DFT results

crystal & theory & remark & result \\
\hline
cubic InP(110) on an orthorhombic Zn$_2$SnO$_4$(010) [spinel (110)] substrate & r2SCAN+rVV10 & - & ideal work of separation (W$_{sep}$) 1.73 J/m2; shortest distance across the interface 2.13 angstrom; potential step due to the interface dipole 0.180 eV \\
α-CaF$_2$(110) on a tetragonal BaTiO$_3$(100) substrate, fit 2 & r2SCAN+rVV10 & - & ideal work of separation (W$_{sep}$) 1.43 J/m2; shortest distance across the interface 2.04 angstrom; potential step due to the interface dipole -1.26 eV \\
P4/mbm Hf3Si2(100) on Fm-3m Au(111) & r2SCAN+rVV10 & - & ideal work of separation (W$_{sep}$) 3.42 J/m2; shortest distance across the interface 2.42 angstrom; contact potential across the interface -1.77 eV \\
cubic NbO(100) on a face-centered cubic Au(111) substrate, fit 2 & r2SCAN+rVV10 & - & ideal work of separation (W$_{sep}$) 3.16 J/m2; shortest distance across the interface 2.71 angstrom; contact potential across the interface -2.13 eV \\
rhombohedral Th$_3$N$_4$(0001) on an orthorhombic TlF$_3$(101) substrate & r2SCAN+rVV10 & - & ideal work of separation (W$_{sep}$) 5.63 J/m2; shortest distance across the interface 2.11 angstrom; potential step due to the interface dipole -2.36 eV \\
anti-ThCr2Si2-type Gd$_2$BiO$_2$(001) on a cubic PbS(100) substrate & r2SCAN+rVV10 & this method failed a lab check: work of separation & ideal work of separation (W$_{sep}$) 2.46 J/m2 \\
rhombohedral RhF$_3$(01$\bar{1}$2) on a monoclinic InTaO$_4$(010) substrate & r2SCAN+rVV10 & - & ideal work of separation (W$_{sep}$) 1.49 J/m2; shortest distance across the interface 2.09 angstrom; potential step due to the interface dipole 1.45 eV \\
I4/mcm Zr2Ni(110) on Fm-3m GdSb(100) & r2SCAN+rVV10 & - & ideal work of separation (W$_{sep}$) 2.13 J/m2; shortest distance across the interface 2.88 angstrom; contact potential across the interface -0.638 eV \\
cubic TaC(100) on a face-centered cubic Pt(100) substrate & r2SCAN+rVV10 & - & ideal work of separation (W$_{sep}$) 3.57 J/m2; shortest distance across the interface 2.18 angstrom; contact potential across the interface -2.18 eV \\
trigonal SrMg$_2$As$_2$(0001) on an orthorhombic Te$_2$SO$_7$(110) substrate & r2SCAN+rVV10 & - & ideal work of separation (W$_{sep}$) 0.956 J/m2; shortest distance across the interface 1.94 angstrom; potential step due to the interface dipole -1.44 eV \\
rhombohedral LaAlO$_3$(10$\bar{1}$4) on a monoclinic LaTaO$_4$(100) substrate & r2SCAN+rVV10 & - & ideal work of separation (W$_{sep}$) 1.56 J/m2; shortest distance across the interface 2.33 angstrom; potential step due to the interface dipole 0.794 eV \\
cubic GaAs(110) on a cubic CaSe(100) substrate, fit 2 & r2SCAN+rVV10 & - & ideal work of separation (W$_{sep}$) 0.547 J/m2; shortest distance across the interface 2.69 angstrom; potential step due to the interface dipole 1.25 eV \\
cubic SrZrO$_3$(100) on a tetragonal BaMoO$_4$(001) substrate & r2SCAN+rVV10 & - & ideal work of separation (W$_{sep}$) 1.35 J/m2; shortest distance across the interface 2.28 angstrom; potential step due to the interface dipole -0.0911 eV \\
face-centered cubic Pd(100) on a tetragonal BaZrN$_2$(001) substrate & r2SCAN+rVV10 & this method failed a lab check: work of separation & ideal work of separation (W$_{sep}$) 1.77 J/m2 \\
cubic HoTe(100) on an orthorhombic ScAlN$_2$(010) [wurtzite (10-10)] substrate & r2SCAN+rVV10 & this method failed a lab check: work of separation & ideal work of separation (W$_{sep}$) 1.56 J/m2 \\
Fm-3m BaTe(100) on Cmcm NaAlF4(010) & r2SCAN+rVV10 & - & ideal work of separation (W$_{sep}$) 0.347 J/m2; shortest distance across the interface 2.98 angstrom; potential step due to the interface dipole 1.11 eV \\
Cmce Ga(001) on P63/mmc Na3P(0001) & r2SCAN+rVV10 & this method failed a lab check: work of separation & ideal work of separation (W$_{sep}$) 1.17 J/m2 \\
cubic TiC(100) on a cubic LaZn(100) substrate & r2SCAN+rVV10 & - & ideal work of separation (W$_{sep}$) 2.23 J/m2; shortest distance across the interface 1.98 angstrom; contact potential across the interface 0.483 eV \\
trigonal CaO$_2$H$_2$(0001) on a TiO$_2$(100) [P4$_2$/mnm] substrate & r2SCAN+rVV10 & - & ideal work of separation (W$_{sep}$) 0.228 J/m2; shortest distance across the interface 1.93 angstrom; potential step due to the interface dipole -0.511 eV \\
rhombohedral Sb(0001) on a rock-salt NbN(100) substrate & r2SCAN+rVV10 & - & ideal work of separation (W$_{sep}$) 0.775 J/m2; shortest distance across the interface 2.89 angstrom; contact potential across the interface 1.17 eV \\
hexagonal InGaO$_3$(0001) on a hexagonal K$_3$Sb(0001) substrate & r2SCAN+rVV10 & - & ideal work of separation (W$_{sep}$) 1.47 J/m2; shortest distance across the interface 2.39 angstrom; potential step due to the interface dipole 1.58 eV \\
Os(0001) in contact with ZrN(001) & r2SCAN+rVV10 & - & separation work 3.38 J/m2; effective work of adhesion min(W$_{sep}$, 2γ_metal) 3.38 J/m2; contact angle (CA) 94.2 °; metal–substrate distance 2.51 angstrom \\
Fd-3m ZnFe2O4(100) on Fd-3m Si(100) & r2SCAN+rVV10 & - & ideal work of separation (W$_{sep}$) 3.07 J/m2; shortest distance across the interface 1.65 angstrom; potential step due to the interface dipole 0.861 eV \\
tetragonal Nb$_4$N$_5$(100) on a hexagonal Ru(10$\bar{1}$0) substrate & r2SCAN+rVV10 & - & ideal work of separation (W$_{sep}$) 3.44 J/m2; shortest distance across the interface 2.01 angstrom; contact potential across the interface -1.67 eV \\
α-CaF$_2$(111) on a scheelite-type CaZnF$_4$(101) substrate, fit 2 & r2SCAN+rVV10 & - & ideal work of separation (W$_{sep}$) 0.808 J/m2; shortest distance across the interface 1.97 angstrom; potential step due to the interface dipole -0.358 eV \\
F-43m SiGe(110) on Pmc21 InGaN2(100) [wurtzite (11-20)] & r2SCAN+rVV10 & - & ideal work of separation (W$_{sep}$) 2.17 J/m2; shortest distance across the interface 1.72 angstrom; potential step due to the interface dipole 0.931 eV \\
orthorhombic LaGaO$_3$(100) on an orthorhombic perovskite NdScO$_3$(100) substrate & r2SCAN+rVV10 & - & ideal work of separation (W$_{sep}$) 3.11 J/m2; shortest distance across the interface 1.97 angstrom; potential step due to the interface dipole 0.257 eV \\
orthorhombic NiSi(001) on a monoclinic CaGa$_4$O$_7$(110) substrate & r2SCAN+rVV10 & this method failed a lab check: work of separation & ideal work of separation (W$_{sep}$) 1.96 J/m2 \\
face-centered cubic Al(100) on a tetragonal WB(112) substrate, fit 2 & r2SCAN+rVV10 & - & ideal work of separation (W$_{sep}$) 2.92 J/m2; shortest distance across the interface 2.18 angstrom; contact potential across the interface -0.531 eV \\
CsCl-type TiTc(100) on a hexagonal AuSn(10$\bar{1}$1) substrate & r2SCAN+rVV10 & - & ideal work of separation (W$_{sep}$) 3.86 J/m2; shortest distance across the interface 2.69 angstrom; contact potential across the interface -0.126 eV \\
3C-Ag(100) on a cubic LaS(100) substrate & r2SCAN+rVV10 & - & ideal work of separation (W$_{sep}$) 1.32 J/m2; shortest distance across the interface 3.40 angstrom; contact potential across the interface 2.30 eV \\
cubic HfN(100) on a body-centered cubic Na(100) substrate, fit 2 & r2SCAN+rVV10 & - & ideal work of separation (W$_{sep}$) 0.821 J/m2; shortest distance across the interface 2.55 angstrom; contact potential across the interface -0.494 eV \\